Zr3CuAl3Si2 (P-62m) was studied in DFT (PBEsol), where its theoretical electronic band gap equals 0.0 eV.
Within HISS, the (101̄0) face of magnesium rhodium aluminum silicide (Mg₃RhAl₃Si₂) (P6̄2m, no. 189) (thickness t = 17.4 Å) is found to have a theoretical electronic band gap of 0.0 eV.
Within r2SCAN meta-GGA, the (0 0 1) face of Y₂Pt intermetallic (Pnma, no. 62) (thickness t = 4.4 Å) is found to have a theoretical electronic band gap of 0.0 eV.
Within r2SCAN meta-GGA, ordered SnSe₀.₅Te₀.₅ (Pmc2₁, no. 26) is found to have a theoretical electronic band gap of 0.8 eV.
Within r²SCANh, Ba₂UMnS₅O (I4mm, no. 107) (remark: doubtful) is found to have a theoretical electronic band gap of 1.3 eV.
Within r2SCAN meta-GGA, the (1 0 0) face of YFe₂BSi (I4mm, no. 107) (thickness t = 5.6 Å) is found to have a theoretical electronic band gap of 0.0 eV.
Within vdW-DF2, a (110)-oriented slab of lead(IV) oxide (thickness ≈ 9 Å, Se substituted for the outermost O) is found to have a theoretical electronic band gap of 0.5 eV.
Within PBEsol+D3(BJ), calcium iodide (R3̄m, no. 166) is found to have a theoretical electronic band gap of 3.6 eV. Experiment gives CaI2 (P-3m1) a band gap of 6.0 eV.
Within HSE06 hybrid DFT, LaYMo2N6 (Pm) is found to have a theoretical electronic band gap of 2.3 eV.
A (110)-oriented slab of Sc₅GeS₄ (roughly 12 Å in thickness, a {210} face of the cubic parent, outermost scandium substituted with indium) was studied in HSE06 hybrid DFT, where its theoretical electronic band gap equals 0.0 eV.
Within HSE06 hybrid DFT, a (100)-oriented slab of CoPt₂Ni₄ intermetallic (ca. 8 Å thick, in the ordered crystal's own setting, outermost Pt sites occupied by Au) is found to have a theoretical electronic band gap of 0.0 eV.
A two-dimensional structure of magnesium iodide (P3m1, no. 156) (2-layer stack) was studied in evGW0@r²SCAN, where its theoretical electronic band gap equals 6.1 eV.
The (100) surface of MoPd3 (I4/mmm) (7.7 Å film) was studied in r²SCAN+rVV10, where its theoretical electronic band gap equals 0.0 eV.
Within HISS, a two-dimensional structure of cobalt trichloride (C2/m, no. 12) (2-layer stack) is found to have a theoretical electronic band gap of 4.1 eV.
Within HSE06 hybrid DFT, V₃Mo₂Ru intermetallic (Cmmm, no. 65) is found to have a theoretical electronic band gap of 0.0 eV.
Within DFT-LDA, the (110) surface of ZrTiCoPd (P4mm) (4.2 Å film) is found to have a theoretical electronic band gap of 0.0 eV.
A (001)-oriented slab of MoPt₂ intermetallic (thickness ≈ 12 Å, Au substituted for the outermost Pt) was studied in r2SCAN meta-GGA, where its theoretical electronic band gap equals 0.0 eV.
Within LAK, Zr₁₀ZnCdPb₆ intermetallic (P3̄1m, no. 162) is found to have a theoretical electronic band gap of 0.0 eV.
A (111)-oriented slab of YbSn₃ intermetallic (ca. 11 Å thick) was studied in r2SCAN meta-GGA (remark: 4f levels left out), where its theoretical electronic band gap equals 0.0 eV.
The (1 1 0) face of thorium monoselenide (Pm3̄m, no. 221) (thickness t = 10.2 Å) was studied in HSE06 hybrid DFT, where its theoretical electronic band gap equals 0.0 eV. As measured, bulk ThSe (Fm-3m) has a band gap of 0 eV (a metal, no gap).
The (112̄0) face of lithium gold carbide (LiAuC₂) (P6̄m2, no. 187) (thickness t = 13.1 Å) was studied in HSE06 hybrid DFT, where its theoretical electronic band gap equals 2.1 eV.
Within r2SCAN meta-GGA, the (101) surface of Hg2SiS4 (I-42m) (5.0 Å film) is found to have a theoretical electronic band gap of 2.5 eV.
The (1 0 0) face of Mg₄Sn₃ intermetallic (Immm, no. 71) (thickness t = 4.9 Å) was studied in r2SCAN meta-GGA, where its theoretical electronic band gap equals 0.0 eV.
Within r2SCAN meta-GGA, Sr₂Ni₂SbAsN (P1, no. 1) is found to have a theoretical electronic band gap of 0.0 eV.